| crystal | space group | case | functional | weighted surface energy ⟨γ⟩ from the Wulff construction (slabs optimised with an ML potential, not with DFT) [J/m^2] | relative area of the predominant {hkl} family on the equilibrium crystal shape (ECS), from MLIP-optimized slabs without DFT reoptimization [%] | flatness of the equilibrium crystal shape from slabs relaxed with a machine-learning potential rather than DFT | elongation of the Wulff construction from slabs optimized with a machine learning interatomic potential but not with DFT | sphericity Ψ of the Wulff construction from slabs optimized with a machine-learned interatomic potential and not with DFT | Wulff area fraction of {100} from slabs relaxed with a machine-learned potential and not with DFT [%] |
|---|---|---|---|---|---|---|---|---|---|
| Bi₂GeO₅ | Cmc2₁ | face: (1 0 0) | a learned potential, on slabs that it relaxed and DFT didn't | 0.93 | 30 | 1.03 | 1.1 | 0.953 | 6 |